When TiNb4Ir5 (P4/mmm) is calculated with r2SCAN, the interband contribution to ε$_2$ at 0.5 eV is 71, the interband contribution to ε$_2$ at 0.75 eV is 37, the interband contribution to ε$_2$ at 1 eV is 21, the interband contribution to ε$_2$ at 1.25 eV is 11, the interband contribution to ε$_2$ at 1.5 eV is 13 and the interband contribution to ε$_2$ at 2 eV is 27.

When MgCuAu2 (P4/mmm) is calculated with r2SCAN, the interband contribution to ε$_2$ at 0.5 eV is 108, the interband contribution to ε$_2$ at 0.75 eV is 33, the interband contribution to ε$_2$ at 1 eV is 17, the interband contribution to ε$_2$ at 1.25 eV is 13, the interband contribution to ε$_2$ at 1.5 eV is 11 and the interband contribution to ε$_2$ at 2 eV is 8.6.

We ran r2SCAN on trigonal SrScRuO$_6$ (P312, No. 149) and found that its interband contribution to ε$_2$ at 3 eV is 3.3 and its interband contribution to ε$_2$ at 5 eV is 0.14.

When hexagonal TbZnSn (P6$_3$/mmc, No. 194) is calculated with r2SCAN, the interband contribution to ε$_2$ at 3 eV is 16 and the interband contribution to ε$_2$ at 5 eV is 8.5.

We ran r2SCAN on tetragonal V$_3$WCr$_2$ (P4/mmm, No. 123) and found that its interband contribution to ε$_2$ at 3 eV is 27 and its interband contribution to ε$_2$ at 5 eV is 12.

We ran r2SCAN on orthorhombic Nb$_{12}$Ga$_3$Ge (Pmmm, No. 47) and found that its interband contribution to ε$_2$ at 3 eV is 23 and its interband contribution to ε$_2$ at 5 eV is 9.9.

When YMg2GaGe2 (Pmc21) is calculated with r2SCAN, the interband contribution to ε$_2$ at 3 eV is 17 and the interband contribution to ε$_2$ at 5 eV is 7.4.

We ran r2SCAN on Sr3Rh4As4 (Pmmm) and found that its interband contribution to ε$_2$ at 3 eV is 7.8 and its interband contribution to ε$_2$ at 5 eV is 5.7.

When Ti3NSe (Cmcm) is calculated with r2SCAN, the interband contribution to ε$_2$ at 0.5 eV is 47, the interband contribution to ε$_2$ at 0.75 eV is 49, the interband contribution to ε$_2$ at 1 eV is 47, the interband contribution to ε$_2$ at 1.25 eV is 34, the interband contribution to ε$_2$ at 1.5 eV is 26 and the interband contribution to ε$_2$ at 2 eV is 21.

We ran r2SCAN on orthorhombic Hf$_2$Zr$_3$Rh (Cmmm, No. 65) and found that its interband contribution to ε$_2$ at 3 eV is 15 and its interband contribution to ε$_2$ at 5 eV is 10.

When tetragonal Nb$_3$Ru (P4/mmm, No. 123) is calculated with r2SCAN, the interband contribution to ε$_2$ at 0.5 eV is 76, the interband contribution to ε$_2$ at 0.75 eV is 67, the interband contribution to ε$_2$ at 1 eV is 50, the interband contribution to ε$_2$ at 1.25 eV is 45, the interband contribution to ε$_2$ at 1.5 eV is 52 and the interband contribution to ε$_2$ at 2 eV is 43.

When monoclinic La$_4$Ni$_5$Cu$_2$ (P2/m, No. 10) is calculated with r2SCAN, the interband contribution to ε$_2$ at 0.5 eV is 56, the interband contribution to ε$_2$ at 0.75 eV is 42, the interband contribution to ε$_2$ at 1 eV is 31, the interband contribution to ε$_2$ at 1.25 eV is 26, the interband contribution to ε$_2$ at 1.5 eV is 22 and the interband contribution to ε$_2$ at 2 eV is 21.